Simulation summary

Formula  Case  Method  Remark  Result
unfunctionalized MgO(100)  ordered monolayer of the sulfonic acid C8H18O3S (R-SO3H → RSO3* + H*, R = octyl, H* on a surface anion), 3.25 molecules/nm², 2 per cell  rev-vdW-DF2  -  tail gauche bond count 0 per cell; mean number of adsorbate–substrate bonds 2.5 per molecule; mean bonding distance between oxygen in the molecule and magnesium in the surface 2.17 angstrom
bare Ag(111)  ordered monolayer of the phosphonic acid C10H6F17O3P (R-PO(OH)2 → RPO3* + H2, R = 1H,1H,2H,2H-perfluorodecyl), 2.78 molecules per nm², 1 per cell  rev-vdW-DF2  -  tail gauche bond count 0 per cell; mean number of adsorbate–substrate bonds 5 per molecule; mean bonding distance between oxygen in the molecule and silver in the surface 2.34 angstrom
adsorbate-free monoclinic ZrO2(001) surface  ordered monolayer of the sulfonic acid C12H26O3S (R-SO3H → RSO3* + H*, R = dodecyl, H* on a surface anion), 2.48 molecules/nm², 2 per cell  rev-vdW-DF2  includes a rearrangement of the surface  tail gauche bond count 0 per cell; mean number of adsorbate–substrate bonds 2 per molecule; mean bonding distance between oxygen in the molecule and zirconium in the surface 2.24 angstrom
bare rutile SnO2(110)  ordered monolayer of the amine C10H6F17N (R-NH2 → RNH2*, R = 1H,1H,2H,2H-perfluorodecyl), 1.86 molecules per nm², 2 per cell  rev-vdW-DF2  sensitive to the slab's thickness  tail gauche bond count 0 per cell; mean number of adsorbate–substrate bonds 1 per molecule; mean bonding distance between nitrogen in the molecule and tin in the surface 2.28 angstrom
bare tetragonal SrTiO3(001), SrO-ended  ordered monolayer of the amine C4H11N (R-NH2 → RNH2*, R = butyl), 3.3 molecules per nm², 1 per cell  rev-vdW-DF2  -  tail gauche bond count 0 per cell; mean number of adsorbate–substrate bonds 1 per molecule; molecule–substrate bond length d(N–Sr) 2.74 angstrom
unfunctionalized AlN(10-10)  ordered monolayer of the thiol C11H25NS (R-SH → RS* + H*, R = 11-aminoundecyl, H* on a surface anion), 4.32 molecules/nm², 2 per cell  rev-vdW-DF2  -  tail gauche bond count 0 per cell; mean number of adsorbate–substrate bonds 1.5 per molecule; mean bonding distance between sulfur in the molecule and aluminum in the surface 2.39 angstrom
unfunctionalized TiC(100)  ordered monolayer of the amine C8H19N (R-NH2 → RNH2*, R = octyl), 3.57 molecules/nm², 1 per cell  rev-vdW-DF2  -  tail gauche bond count 0 per cell; mean number of adsorbate–substrate bonds 1 per molecule; molecule–substrate bond length d(N–Ti) 2.33 angstrom
hexagonal La2O3, clean (0001) surface  ordered monolayer of the thiol C18H38S (R-SH → RS* + H*, R = octadecyl, H* on a surface anion), 3.74 molecules/nm², 2 per cell  rev-vdW-DF2  includes a rearrangement of the surface  tail gauche bond count 0 per cell; mean number of adsorbate–substrate bonds 3 per molecule; mean bonding distance between sulfur in the molecule and lanthanum in the surface 3.10 angstrom
bare GaN(10-10)  ordered monolayer of the carboxylic acid C7H5F9O2 (R-COOH → RCOO* + H*, R = 1H,1H,2H,2H-perfluorohexyl, H* on a surface anion), 2.43 molecules per nm², 2 per cell  rev-vdW-DF2  -  tail gauche bond count 0 per cell; mean number of adsorbate–substrate bonds 2 per molecule; mean bonding distance between oxygen in the molecule and gallium in the surface 1.99 angstrom